Crystal & System & Functional & Remark & Sole stable charge state within the In0.5Ga0.5As band gap [e] \\
\hline
As vacancy near the pseudomorphic In0.5Al0.5As/In0.5Ga0.5As(001) interface & 0.7 Å into the In0.5Ga0.5As from interface 1, at a site bonded to 1 Al + 1 Ga + 2 In & HISS & one site in one model; shallow levels aren't counted & 1 \\
an O vacancy near the interface of Al2O3 on In0.5Ga0.5As(110) & 0.3 Å into the amorphous Al2O3 from interface 1, the upper (110) face of In0.5Ga0.5As against Al2O3, at a site bonded to 2 Al + 1 Ga & r²SCAN & one site in one model; shallow levels aren't counted; includes a wider rearrangement of the stack & 0.00 \\
Ga_As point defect near the interface of a coherent In0.5Ga0.5As epilayer on InP(001) & d_int = 3.8 Å in In0.5Ga0.5As (interface #1), 1NN shell: 2 Ga, 2 In & r²SCAN & one site in one model; shallow levels aren't counted & 0.00 \\